DFT results

1. dissociation of adsorbed CH3OH into adsorbed CH2OH and H on CO-precovered Ru(10-15) (8.9 CO per nm²), A = 1.35 nm²: r2SCAN+rVV10//rev-vdW-DF2 (remark: not checked against measurements; the search may have missed a lower arrangement of the layer) energy change of the surface reaction, each species adsorbed on its own 0.10 eV